Computed values

Compound & System & Method & Remark & Result \\
\hline
rocksalt (RS) AlN supercell with 6.25 substitutional Mg atoms per 100 cation sites and 2.08 compensating vacancies per 100 N sites & stress-free, one quasi-random Al45Mg3N47 cell & r2SCAN+rVV10 & - & Al effective coordination number 5.8; average length of bonds to Al 2.015 angstrom; Mg effective coordination number 6.0; average length of bonds to Mg 2.116 angstrom; N effective coordination number 5.9; average length of bonds to N 2.020 angstrom \\
cubic (zinc blende) Al$_{0.75}$Sc$_{0.25}$N with 2.08% cation substitution by Si and 2.08% anion substitution by C & stress-free, one quasi-random Al35Sc12SiCN47 cell & r2SCAN+rVV10 & - & Al effective coordination number 4.0; average length of bonds to Al 1.909 angstrom; Sc effective coordination number 4.0; average length of bonds to Sc 2.066 angstrom; Si effective coordination number 4.0; average length of bonds to Si 1.804 angstrom \\
rock salt AlN with As on 4.17% of the anion sites & stress-free, Al48N46As2 cell & r2SCAN+rVV10 & - & Al effective coordination number 5.7; average length of bonds to Al 2.034 angstrom; N effective coordination number 5.8; average length of bonds to N 2.029 angstrom; As effective coordination number 6.0; average length of bonds to As 2.268 angstrom \\
Al-substituted Pbca ZrO$_2$ (antipolar orthorhombic), Al/(all cations) = 12.5%, compensating O vacancy site fraction = 3.12% & clamped to the polar phase's (111) plane at +2% biaxial strain, in its own lowest orientation, one quasi-random Zr28Al4O62 cell & r2SCAN+rVV10 & the antipolar phase is strongly distorted & Al effective coordination number 4.3; average length of bonds to Al 1.837 angstrom; Zr effective coordination number 6.6; average length of bonds to Zr 2.149 angstrom; O effective coordination number 3.1; average length of bonds to O 2.096 angstrom \\
AlN:Be,Ti (12.5 and 12.5 cat%, respectively), layered hexagonal structure with the layers fixed flat & stress-free, one quasi-random Al36Be6Ti6N48 cell & r2SCAN+rVV10 & - & Al effective coordination number 4.5; average length of bonds to Al 1.936 angstrom; Ti effective coordination number 4.6; average length of bonds to Ti 1.956 angstrom; Be effective coordination number 3.7; average length of bonds to Be 1.848 angstrom \\
layered hexagonal (held flat) AlN with Y on 8.33% of the cation sites & clamped to the wurtzite phase's (0001) plane at 0% biaxial strain, one quasi-random Al44Y4N48 cell & r2SCAN+rVV10 & - & Al effective coordination number 3.5; average length of bonds to Al 1.831 angstrom; Y effective coordination number 4.4; average length of bonds to Y 2.144 angstrom; N effective coordination number 3.3; average length of bonds to N 1.836 angstrom \\
layered hexagonal (held flat) AlN with Ca on 16.7% of the cation sites and Si on 16.7% of the cation sites & clamped to the wurtzite phase's (0001) plane at +3% biaxial strain, one quasi-random Al32Ca8Si8N48 cell & r2SCAN+rVV10 & - & Al effective coordination number 3.9; average length of bonds to Al 1.901 angstrom; Ca effective coordination number 4.7; average length of bonds to Ca 2.208 angstrom; Si effective coordination number 3.6; average length of bonds to Si 1.769 angstrom \\
AlN:Zn,Ti (16.7 and 16.7 cat%, respectively), layered hexagonal structure with the layers fixed flat & clamped to the wurtzite phase's (0001) plane at 0% biaxial strain, one quasi-random Al32Zn8Ti8N48 cell & r2SCAN+rVV10 & - & Al effective coordination number 3.5; average length of bonds to Al 1.831 angstrom; Zn effective coordination number 3.5; average length of bonds to Zn 1.927 angstrom; Ti effective coordination number 3.8; average length of bonds to Ti 1.894 angstrom \\
polar orthorhombic (Pca21) HfO2 with Al on 6.25% of the cation sites and Mo on 3.12% of the cation sites & stress-free, one quasi-random Hf29Al2MoO64 cell & r2SCAN+rVV10 & - & Al effective coordination number 5.6; average length of bonds to Al 1.962 angstrom; Hf effective coordination number 6.6; average length of bonds to Hf 2.123 angstrom; Mo effective coordination number 5.5; average length of bonds to Mo 1.921 angstrom \\